DFT results

According to r2SCAN+rVV10, an O atom (bonded to 2 Si of the surface) of reacted RuO4 (split into ORu (on Ge and Si), 2 × O (on Ge and Si) and O (on Si)) on uncovered (100) face of Si0.5Ge0.5, reconstructed into asymmetric dimers with primitive (2×2) periodicity (coverage 0.82 per nm²) (remark: one random arrangement of the alloy; other products may be lower) has a shortest bond length O-Si (to the surface) of 1.63 Å, a longest bond length O-Si (to the surface) of 1.66 Å and a height above the adsorbate-free surface's top heavy atom of 0.1 Å.